DFT results

Q: What does rVV10 give for an ultrathin sheet of Tl2O2ClBr (Pmm2, orthorhombic) (N = 2 layers)?
A: The electron effective mass is 0.24 m_e.